Q: What does DFT-HSE06 give for Na3PtIn3O8 (space group R-3m)?
A: The computed lowest direct bandgap is 3.53 eV.

Task: estimate the r2SCAN+rVV10 result for MgCuIn(110) surface (space group F-43m).
Answer: surface energy per unit area 1.1 J/m2